DFT results

When SnGeTe3 (P-31m) is calculated with rev-vdW-DF2, the mean atomic volume is 31.7 Å³ per atom.

When a TaCoNi(100) slab (I4mm, tetragonal) (6.2 Å slab) is calculated with PET-OMat-S (machine-learned potential), the surface energy per unit area is 2.63 J m⁻².

When an ordered W0.5Mo0.5Al(110) slab (P4mm, tetragonal) (9.1 Å slab) is calculated with PBEsol, the workfunction is 4.55 eV.

When Sc2Pd2Ge3 (Cmcm) is calculated with PET-MAD-S 1.6 (machine-learned potential), the bulk modulus K is 109 GPa.

When a neutral gallium-site vacancy (site 1 of 3) in InGa3Al3Sb7 (Imm2, orthorhombic) (28-atom simulation cell, with respect to the elemental phases) is calculated with PBEsol, the E_f is 2.29 eV.

When Ba2HgPSb (P21/m) is calculated with HISS+SOC, the calculated band gap Eg is 0.84 eV.

When a (111) film of SrTl3 (about 8 Å thick, with La for the outermost Sr) is calculated with HSEsol, the workfunction is 3.51 eV.

When a neutral carbon-site vacancy in TaNbCN (P63mc, hexagonal) (supercell size: 32 atoms) is calculated with HSE06, the N(E) within ~0.4 eV of EF is 0.259 states/eV per atom.

When CdHg2Zn3Te6 (P31m, trigonal) is calculated with HSE06, the formation energy per atom is -0.47 eV/atom.

We ran PBEsol on a chlorine-for-oxygen substitution (next to 2 Ir) in pyrochlore iridate Y2Ir2O7 (1/28 substitution) and found that its substitution energy E_sub is 2.69 eV.

When a LaAl3O6(001) slab (C2/c, monoclinic) (10.9 Å slab) is calculated with HISS, the calculated smallest direct gap is 5.932 eV.

When a neutral copper-site vacancy in NbRhCu4 (F-43m, cubic) (supercell size: 24 atoms) is calculated with r2SCAN, the N(E) within ~0.4 eV of EF is 0.415 states/eV per atom.

We ran N12 on a (100) film of Y4ScSb5 (about 14 Å thick ({310} on the underlying cubic axes), with Lu for the outermost Y) and found that its N(E) within ~0.2 eV of EF is 0.211 states/eV per atom.

We ran LDA on a phosphorus-for-selenium substitution (site 2 of 4) in NbMo3Se8 (P-6m2, hexagonal) (1/24 substitution) (remark: doubtful: it includes the strain energy of another functional's geometry) and found that its substitution energy E_sub is 1.25 eV.

We ran r2SCAN on Be3ZnTe2S2 (Cmm2, orthorhombic) and found that its formation energy per atom is -0.72 eV/atom.

We ran PBEsol on Nb3CoSb (P21/m, monoclinic) and found that its bulk modulus K is 164 GPa.

We ran HSE06 on a Sr2CN2F2(11-20) slab (P-3m1, trigonal) (10.0 Å slab) and found that its calculated band gap Eg is 3.72 eV.

When a phosphorus-for-aluminum substitution in rhombohedral perovskite BiAlO3 (25% P substitution) is calculated with r2SCAN0+SOC, the calculated max. energy gap near EF is 4.002 eV and the calculated occupied-unoccupied gap is 4.002 eV.

When a bromine-for-selenium substitution (site 2 of 4) in Ta7Se12 (C2/m, monoclinic) (1/24 substitution) is calculated with optB88-vdW, the N(E) within ~0.4 eV of EF is 0.479 states/eV per atom.

We ran PBEsol on a neutral cobalt-site vacancy (next to 8 Co) in Fe3Co5 (R-3m, rhombohedral) (supercell size: 32 atoms) and found that its N(E) within ~0.4 eV of EF is 0.871 states/eV per atom, its degree of spin polarisation around EF is -59.00 %, its total spin moment per cell is 64.24 μB and its largest local spin magnetic moment μ_spin is 2.751 μB.

When Pt substituting for Pd in ThPdPb (F-43m) (1 in 8) is calculated with r2SCAN+rVV10, the substitution energy E_sub is -0.61 eV.

We ran SevenNet-0 (machine-learned potential) on Sn3Ge3S2Te4 (Cm, monoclinic) and found that its Voigt–Reuss–Hill shear modulus is 10.83 GPa, its polycrystalline Young's modulus (Hill) is 27.97 GPa and its isotropic Poisson ratio (VRH) is 0.291.

We ran HSE06 on Hf substituting for Cu in β-CuCNS (R3m) (1 in 8) and found that its calculated max. energy gap near EF is 1.664 eV, its calculated occupied-unoccupied gap is 1.075 eV and its total spin moment per cell is 3 μB. Experimentally, CuCNS (β, R3m) has an optical gap of 3.6 eV (p-type, absorption edge at 345 nm, diffuse reflectance).

We ran r2SCAN on Ba2PtZn2 (C2/m, monoclinic) and found that its N(E) within ~0.4 eV of EF is 0.623 states/eV per atom.

We ran PBEsol on Ba2Pt4GeSb3 (P-4m2, tetragonal) and found that its mean atomic volume is 22.8 Å³ per atom.

We ran PBEsol+DMFT on the (010) surface of ReFeP (Pnma) (7.5 Å film) and found that its maximum PM-phase persistent d-shell moment is 1.239 μB, its largest instantaneous d-shell magnetic moment is 2.043 μB and its quasi-particle mass in units of the bare band mass is 1.932.

When an inverse trirutile Cr2WO6(100) slab (9.1 Å slab) is calculated with PBEsol (remark: not the ground state), the CBM depth below vacuum is 5.35 eV.

We ran PBEsol on the (110) surface of Ti2NbPd (P4/mmm) (11.2 Å film) and found that its surface energy per unit area is 2.20 J m⁻².

We ran HSE06 on a Li2BaMg2Si2(10-10) slab (R-3m, rhombohedral) (6.5 Å slab) and found that its N(E) within ~0.2 eV of EF is 0.305 states/eV per atom.

We ran PBEsol on Sr3Pt4Ga7 (P-1, triclinic) and found that its a-axis length is 4.360 Å, its cell length b is 8.287 Å and its lattice parameter c is 8.537 Å.

We ran r2SCAN+rVV10 on ScPtNiGa (P63mc, hexagonal) (remark: doubtful: it includes the strain energy of another functional's geometry) and found that its formation energy per atom is -0.86 eV/atom.

When a dititanium carbide(10-10) slab (P-3m1, trigonal) (10.5 Å slab) is calculated with HSE06, the calculated band gap Eg is 0.00 eV.